Simulation summary

* rhombohedral WSn₃O₆ (R3̄, No. 148): HSE06 total magnetic moment per atom 0.00 μ_B/atom
* orthorhombic TaSe₅ (Cmcm, No. 63): r2SCAN+D4 total magnetic moment per atom 0.00 μ_B/atom
* tetragonal Ga₄Co₅Fe (P4/mmm, No. 123): r²SCAN total magnetic moment per atom 0.50 μ_B/atom
* GaTi₂N MAX phase: r2SCAN+rVV10 total magnetic moment per atom 0.00 μ_B/atom
* monoclinic Th₃PtTe₂ (C2/m, No. 12): r2SCAN+rVV10 total magnetic moment per atom 0.00 μ_B/atom
* gamma-CuTi: r²SCAN total magnetic moment per atom 0.00 μ_B/atom
* rhombohedral Zr₄BaS₈ (R3̄m, No. 166): r²SCAN total magnetic moment per atom 0.00 μ_B/atom
* orthorhombic Al₉Co₃Nd₂ (Cmcm, No. 63): r²SCAN (remark: 4f moments left out) total magnetic moment per atom 0.00 μ_B/atom
* antifluorite Rb2S (Fm-3m): HSEsol total magnetic moment per atom 0.00 μ_B/atom
* orthorhombic Pd₄Sr₃As₄ (Immm, No. 71): r²SCAN total magnetic moment per atom 0.00 μ_B/atom
* orthorhombic GaSI (Pca2₁, No. 29): r2SCAN+rVV10 total magnetic moment per atom 0.00 μ_B/atom
* YVO2(SeO3)2 (Aem2): r2SCAN+rVV10 total magnetic moment per atom 0.00 μ_B/atom
* tetragonal In₂CuAsS₂ (I4̄m2, No. 119): r2SCAN+rVV10 total magnetic moment per atom 0.00 μ_B/atom
* monoclinic YPb₂SbO₆ (C2/c, No. 15): HSE06 total magnetic moment per atom 0.00 μ_B/atom
* trigonal Pb₃Zn₃WO₁₄P₂ (P321, No. 150): r2SCANh total magnetic moment per atom 0.00 μ_B/atom
* rhombohedral AuIrBa₃ (R3, No. 146): optB86b-vdW total magnetic moment per atom 0.00 μ_B/atom
* monoclinic Mn₇Zr₆ (C2/m, No. 12): r2SCAN+rVV10 (remark: the magnetic order is undecided) total magnetic moment per atom 0.22 μ_B/atom
* tetragonal Ta₅Ge₂As (I4/mcm, No. 140): r2SCAN+rVV10 total magnetic moment per atom 0.00 μ_B/atom
* zircon-type lanthanum orthovanadate: HSE06 total magnetic moment per atom 0.00 μ_B/atom
* monoclinic Bi₂Te₃ (dibismuth tritelluride) (C2/m, No. 12): optB86b-vdW total magnetic moment per atom 0.00 μ_B/atom
* orthorhombic ScGe₂ (scandium digermanide) (Cmcm, No. 63): r²SCAN total magnetic moment per atom 0.00 μ_B/atom
* hexagonal PbHo₂C (P6₃/mmc, No. 194): r²SCAN (remark: 4f moments left out) total magnetic moment per atom 0.00 μ_B/atom
* tetragonal AlCuEr₂ (P4/mmm, No. 123): r²SCAN (remark: 4f moments left out) total magnetic moment per atom 0.00 μ_B/atom
* BaZn2O3 (Immm): r2SCANh total magnetic moment per atom 0.00 μ_B/atom